Computed values

| Formula | Symmetry | Functional | Remark | Result |
|---|---|---|---|---|
| BiSe2 | C2/m | r2SCAN + spin-orbit coupling | The undoped crystal's own electrons and holes change the coefficient by 10 μV/K or more up to 10¹⁸ per cm³ at 600 K and up to 10¹⁹ at 900 K, and the second set's often at heavier doping and lower temperature too. Those values hang on the gap, and on giving electrons and holes the same relaxation time. r2SCAN usually makes a gap too narrow. HSE06 gives these bands a gap of 0.70 eV | intrinsic conductivity normalised by the scattering time τ along the axis of highest σ at 300 K 0.00019 ×10¹⁸ per Ω m s; intrinsic conductivity normalised by the scattering time τ along the axis of highest σ at 600 K 0.065 ×10¹⁸ per Ω m s; intrinsic conductivity normalised by the scattering time τ along the axis of highest σ at 900 K 0.60 ×10¹⁸ per Ω m s; second-highest principal conductivity over scattering time at 300 K without doping 0.00010 ×10¹⁸ per Ω m s; second-highest principal conductivity over scattering time at 600 K without doping 0.040 ×10¹⁸ per Ω m s; second-highest principal conductivity over scattering time at 900 K without doping 0.43 ×10¹⁸ per Ω m s |
| GeSbTe3 | R-3 | HSE06 + spin-orbit coupling | - | undoped electrical conductivity over relaxation time at 300 K 0.0014 ×10¹⁸ per Ω m s; undoped electrical conductivity over relaxation time at 600 K 0.12 ×10¹⁸ per Ω m s; undoped electrical conductivity over relaxation time at 900 K 0.64 ×10¹⁸ per Ω m s |
| AgTmSi | P-62m | r2SCAN + spin-orbit coupling | The undoped crystal's own electrons and holes change the coefficient by 10 μV/K or more up to 10²¹ per cm³ at 300 K, up to 10²¹ at 600 K and up to 10²¹ at 900 K, and the second set's often at heavier doping and lower temperature too. Those values, of which some even have their sign reversed, hang on the overlap, and on giving electrons and holes the same relaxation time. r2SCAN can close a real gap. In the DFT code and without spin-orbit coupling, HSE06 gives these bands no gap | undoped electrical conductivity over relaxation time at 300 K 42 ×10¹⁸ per Ω m s; undoped electrical conductivity over relaxation time at 600 K 46 ×10¹⁸ per Ω m s; undoped electrical conductivity over relaxation time at 900 K 51 ×10¹⁸ per Ω m s |
| SnAlAgTe4 | I-4 | r2SCAN + spin-orbit coupling | The undoped crystal's own electrons and holes change the coefficient by 10 μV/K or more up to 10¹⁹ per cm³ at 900 K, and the second set's often at heavier doping and lower temperature too. Those values hang on the gap, and on giving electrons and holes the same relaxation time. r2SCAN usually makes a gap too narrow. HSE06 gives these bands a gap of 0.96 eV | relaxation-time-normalized electrical conductivity of the undoped crystal parallel to the a axis at 300 K 1e-05 ×10¹⁸ per Ω m s; relaxation-time-normalized electrical conductivity of the undoped crystal parallel to the a axis at 600 K 0.0077 ×10¹⁸ per Ω m s; relaxation-time-normalized electrical conductivity of the undoped crystal parallel to the a axis at 900 K 0.099 ×10¹⁸ per Ω m s; intrinsic c-axis conductivity normalised by the relaxation time τ at 300 K 9.3e-06 ×10¹⁸ per Ω m s; intrinsic c-axis conductivity normalised by the relaxation time τ at 600 K 0.0084 ×10¹⁸ per Ω m s; intrinsic c-axis conductivity normalised by the relaxation time τ at 900 K 0.12 ×10¹⁸ per Ω m s |